| crystal | symmetry | system | functional | remark | result |
|---|---|---|---|---|---|
| GeSi2N4 | P2_1/m, no. 11 | (010) face, 6.0 Å slab | revTPSS | - | theoretical smallest direct gap 1.846 eV |
| SnGe | P3m1, no. 156 | In on the Sn site (In_Sn) (site 2 of 4), doped with 6.25% indium and biaxially strained by +1% in the (0001) plane | DFT (PBEsol) | doubtful | total spin moment per cell 0.128 μ_B; largest atomic spin magnetic moment 0.009 μ_B |